Calculated properties

| Compound | Symmetry | Case | Method | Remark | Result |
|---|---|---|---|---|---|
| rhombohedral Ag5 In1 | R32, rhombohedral | point defect Mg_In, 1 in every 4 substituted | DFT-PBEsol | - | substitutional energy -0.39 eV |
| monoclinic Co3 Ni7 | C2/m, monoclinic | point defect V_Ni^0 (site 4 of 4), 30-atom simulation cell, Ni-rich chemical potentials | DFT-HSE06 | doubtful: it includes the strain energy of another functional's geometry | energy of formation 1.66 eV |
| D024 TiPt3 | - | point defect Li_Pt (site 2 of 2), 1 in every 24 substituted | DFT-HSE06 | - | near-Fermi-level density of states (DOS, window half-width ≈ 0.4 eV) 0.286 states/eV per atom |
| (11-20) rhombohedral Ba1 Ca6 surface | R-3, rhombohedral | 8.2 Å thin film | MS-PBEl | - | work function 2.61 eV |
| Na2ZnGeO4 | Pc | neutral Zn-on-Na antisite (site 1 of 2), 32-atom cell, from the pure elements | DFT-PBEsol | - | energy of formation 2.11 eV |
| orthorhombic B4 Fe3 Mn1 | Pmm2, orthorhombic | - | DFT-r2SCAN | - | lattice parameter a 2.926 Å; b lattice parameter 2.935 Å; c 7.625 Å |
| tetragonal Ca1 Co4 Ge4 La1 | P4/mmm, tetragonal | point defect Zr_La, 1 in every 4 substituted | rMS-RPBEl | doubtful: it includes the strain energy of another functional's geometry | substitutional energy 0.61 eV |
| ZrCuSn | P-6m2 | - | SCAN+rVV10 | - | near-Fermi-level density of states (DOS, window half-width ≈ 0.2 eV) 0.425 states/eV per atom |